Calculated properties

Calculations on NbW5 in Cmmm (at 3 GPa) with DFT (LDA) yield a DOS near E_F (about ±0.2 eV) of 0.424 states/eV per atom.

Calculations on CoPdNi2Si2Ge2 in Pm with DFT-PBEsol yield a crystallographic density D_x of 7.700 g cm⁻³, an average nearest-neighbor distance of 2.317 Å, a unit cell dimension a of 5.328 Å, a cell length b of 3.315 Å, a c-axis length of 5.911 Å and a conventional-cell β of 90.63 deg.

With DFT-PBE, we obtain for cubic InP in F4̄3m a formation enthalpy of -0.23 eV/atom. As measured, it has a formation enthalpy of -88.7 kJ/mol, or -0.46 eV/atom (298 K).

Calculations on LaYSc2O6 in P-3m1 (+1.5% biaxial strain in the (0001) plane) with PET-OMat-S (machine-learned potential) yield a V/N of 14.7 Å3/atom.

Calculations on ordered Hf₀.₅Ti₀.₅N in P6̄m2 (-3% biaxial strain in the (10-10) plane) with DFT-PBEsol yield a V/N of 10.2 Å3/atom.

With PBE0@PBE, we obtain for sphalerite ZnSe a computed minimum direct band gap of 2.863 eV. In experiments on it, the band gap is 2.7 eV (p-type).

With DFT-r2SCAN, we obtain for CsRb₂MnF₆ in P1̄ a highest spin magnetic moment among all atomic sites of 3.750 μB.

With MACE-MPA-0 (machine-learned potential), we obtain for Sc₂PbSnO₆ in R3 a formation enthalpy of -2.56 eV/atom.

Calculations on alpha-quartz SiO₂ in P3₁21 with PW91 (remark: doubtful) yield a hole effective mass (harmonic mean over directions) of 3.362 m_0.

Calculations on Sr₂MnO₄ in I4/mmm (+1.6% biaxial strain in the (001) plane) with r2SCAN+rVV10 yield a net magnetization of 0.00 Bohr magnetons per atom.

Calculations on Al2B4N5As in P3m1 with PBE+D3(BJ) yield a V/N of 9.6 Å3/atom.

Calculations on Ga2AlPAs2 in Imm2 with GW (G₀W₀@PBEsol) yield a computed energy band gap of 1.89 eV.

Calculations on ordered Mg₀.₅Cd₀.₅WO₃ in R3 with PET-OMAD-S (machine-learned potential) (remark: without LO-TO splitting) yield a highest optical phonon frequency at Γ of 689 1/cm.

Calculations on Ti₃VC₄ in Pm3̄m with SevenNet-0 (machine-learned potential) yield a min. optical phonon freq. at Γ (imag. as negative) of 173.8 1/cm.

With DFT-PBE, we obtain for Fe₃CoB₄ in Pm (-2.25% biaxial strain in the (001) plane, other dimensions held) a net magnetization of 0.43 Bohr magnetons per atom.

Calculations on ordered Ba₀.₅Ca₀.₅Hf₀.₅Zr₀.₅O₃ in F4̄3m with rSCAN yield a computed minimum direct band gap of 3.959 eV.

Calculations on ordered Hg₀.₅Zn₀.₅S in P3m1 with DFT-r2SCAN yield a computed energy band gap of 0.88 eV.

With DFT-PBE, we obtain for InAl2P2As in P3m1 (remark: without LO-TO splitting) a highest optical phonon frequency at Γ of 419 1/cm.

Calculations on LiPdSi₂ in Cmcm with optB88-vdW yield a formation enthalpy of -0.21 eV/atom.

With PET-OMat-S (machine-learned potential), we obtain for Bi₂RuFeO₆ in R3 (+4.5% shear strain between [1-100] and [0001]) an E_strained − E_unstrained of 2.992 meV atom⁻¹ and a shear stress τ of 1.642 GPa.

Calculations on RuMn₃O₈ in Pm with MACE-MPA-0 (machine-learned potential) (remark: not the ground state) yield a min. optical phonon freq. at Γ (imag. as negative) of 43.74 1/cm.

Calculations on LiSbF₆ in R3̄ with DFT-PBEsol yield a min. optical phonon freq. at Γ (imag. as negative) of 87.34 1/cm, an orientationally averaged electronic relative permittivity ε_r,∞ of 2.076, a mean long-wavelength refractive index of 1.441 and an extraordinary minus ordinary refractive index of 0.001.

With DFT (LDA), we obtain for ordered BaZr₀.₅Ti₀.₅O₃ in P4/mmm (+1.5% uniaxial strain along [001]) an average electron effective mass of 0.65 m_0.

With DFT-r2SCAN, we obtain for PbSi₃C₂Ge₂ in P3m1 (at 2 GPa) a computed energy band gap of 0.00 eV.